Calculated properties

- goethite (FeO(OH)) in Pnma: GGA-PBE magnetization M 0.0 μB/atom